Within RPBE//r2SCAN+rVV10, the reaction La* + 3 F* + 2 HBr(g) → La vacancy + LaFBr2(g) + 2 HF(g) at a top La atom (originally bonded to 9 F) on LaF3(0001) facet (1.33 nm² supercell) (remark: r2SCAN+rVV10 missed its lab check on which materials etch) is found to have an overall reaction energy, normalized per atom removed of 3.11 eV.

Within ωB97M-V//r2SCAN+rVV10, the etch reaction 1/2 Al2O3(s) + 3 Hdmae(g) → Al(dmae)3(g) + 1.5 H2O(g) (dmae = 2-dimethylaminoethoxide) of Al2O3 (bulk) (R-3c) (remark: only r2SCAN+rVV10 has a lab check's verdict) is found to have an overall reaction energy, normalized per atom removed of 0.67 eV.

The etch reaction CuCl2(s) + pyridine(g) → CuCl2(py)(g) (py = pyridine) of CuCl2 (bulk) (C2/m) was studied in rev-vdW-DF2//r2SCAN+rVV10 (remark: only r2SCAN+rVV10 has a lab check's verdict), where its overall reaction energy, normalized per atom removed equals 0.35 eV.

Within RPBE//r2SCAN+rVV10, the reaction Ga* + 3 F* + 2 pyridine(g) → Ga vacancy + GaF3(py)2(g) (py = pyridine) at a top Ga atom (originally bonded to 5 F) on GaF3(01-12) at its fivefold site (2.01 nm² cell) (remark: not checked against measurements) is found to have an overall reaction energy, normalized per atom removed of 0.55 eV.

The reaction Al* + 3 F* + 2 HCOOH(g) → Al vacancy + AlF(HCOO)2(g) + 2 HF(g) at a top Al atom (originally bonded to 5 F) on 5-coordinate surface site on α-AlF3(01-12) (1.92 nm² supercell) was studied in rev-vdW-DF2//r2SCAN+rVV10 (remark: r2SCAN+rVV10 missed its lab check on which materials etch), where its overall reaction energy, normalized per atom removed equals 4.68 eV.

Within rev-vdW-DF2//r2SCAN+rVV10, the reaction Zn* + 2 F* + 2 Ga(NMe2)3(g) → Zn vacancy + Zn(NMe2)2(g) + 2 GaF(NMe2)2(g) at a top Zn atom (originally bonded to 5 F) on ZnF2(110) facet (1.65 nm² supercell) (remark: r2SCAN+rVV10 missed its lab check on which materials etch) is found to have an overall reaction energy, normalized per atom removed of 2.85 eV.

Within rev-vdW-DF2//r2SCAN+rVV10, the reaction Mg* + 2 Cl* + DME(g) → Mg vacancy + MgCl2(DME)(g) (DME = 1,2-dimethoxyethane) at a top Mg atom (originally bonded to 5 Cl) on MgCl2(10-14) (1.56 nm² cell) (remark: not checked against measurements) is found to have an overall reaction energy, normalized per atom removed of 1.38 eV.

Within RPBE//r2SCAN+rVV10, the reaction Hf* + 4 F* + 2 HNMe2(g) → Hf vacancy + HfF2(NMe2)2(g) + 2 HF(g) at a top Hf atom (originally bonded to 6 F) on amorphous HfF4 (1.39 nm² cell) (remark: r2SCAN+rVV10 missed its lab check on which materials etch; one site of one small amorphous model) is found to have an overall reaction energy, normalized per atom removed of 3.15 eV.